We ran r2SCAN+rVV10 on r2SCAN geometries on an interstitial metal atom, Hf, in a-SiN:H with hydrogen concentration of 20 at.% (q = +1, E<sub>F</sub> = E<sub>g</sub>/2 above the VBM, average of the lowest-energy sites of all cells) (remark: not checked against measurements; the glass is a bond-switching model; charge or spin leaves the guest in some cells; the glass settled further in some cells) and found that its heat of solution relative to bulk Hf is 0.52 eV and its solution energy relative to an isolated Hf atom is -6.16 eV. We ran HSE on Ga on Zr's site in monoclinic ZrO2 (space group P21/c) (charge 0, spin 1/2, about C1 symmetry, nucleus: Zr with 7 O at 2.03 to 2.28 Å, 2.28 Å from the atom with the most spin) (remark: a lower, rearranged state exists; the sign means little, as η is near 1) and found that its C<sub>Q</sub>(⁹¹Zr) is -27.6 MHz and its quadrupolar asymmetry parameter η<sub>Q</sub> is 0.92. When an O atom (bonded to 2 In, 1 Ga and 1 Zn; 2.79 Å from the defect) at interstitial H (charge +1; as a hydroxyl; nearest metals Ga at 2.3 Å, Ga at 2.6 Å, In at 2.6 Å, In at 3.0 Å and Ga at 3.0 Å) in amorphous In-Ga-Zn oxide (In:Ga:Zn = 2:3:1) is calculated with LAK on r2SCAN geometries (remark: such values missed their lab check; a learned potential made the glass), the ¹⁷O C_Q is 1.61 MHz. When the reactant complex of the gas-phase reaction Ru(dmpd)2 + C6H5OH → Ru(OC6H5)(dmpd) + Hdmpd (singlet; second reactant: a molecular model of a phenolic hydroxyl; surface modeled: an oxidised carbon mask, or a resist; Hdmpd: 2,4-dimethyl-1,3-pentadiene, dmpd: 2,4-dimethylpentadienyl) is calculated with ωB97X-D3(BJ), the H-C bond distance (bond that forms during the reaction) is 2.36 angstrom and the MBO(H–C) for the bond formed during the reaction is 0.04. We ran CCSD(T)//ωB97X-D3(BJ) on the Mo(CO)2⁺ channel of electron-impact ionization of gaseous Mo(allyl)(CO)2, with loss of a neutral allyl radical and 2 e⁻ outgoing (remark: not checked against measurements; a large triples correction; a ground state's spin is unsure) and found that its thermodynamic threshold (T = 0 K) is 9.89 eV. When an O atom (bonded to 4 Zn at 1.95 to 2.05 Å) in amorphous oxide with a metal composition of In:Ga:Zn = 2:1:3 (pristine structure from quench run 7) is calculated with HSE06 on r2SCAN geometries (remark: such values missed their lab check; a learned potential made the glass), the ¹⁷O C_Q is 2.04 MHz. We ran rev-vdW-DF2 on the band of the N-H stretch of weakly hydrogen-bonded NH bonded to two Si (one mode per cell) at the reacting site after the step N-H* + HfCl4 → N-HfCl3* + HCl on (0001)-oriented β-Si<sub>3</sub>N<sub>4</sub> with 6.0 NH<sub>2</sub> and 6.0 NH surface species per nm² (slab model with a cell area of 1.5 nm²) (remark: the product may have lower forms) and found that its average length of the stretching bonds is 1.024 angstrom. We ran GGA-PBEsol on antipolar orthorhombic (Pbca) HfO2 with La on 6.25% of the cation sites and compensating vacancies on 1.56% of the O sites (clamped to the polar phase's (111) plane at -2% biaxial strain, in its own lowest orientation, one quasi-random Hf30La2O63 cell) (remark: not checked against measurements) and found that its energy difference from the polar Pca2_1 film, E − E<sub>film</sub>(Pca2_1) is -6.1 meV per formula unit.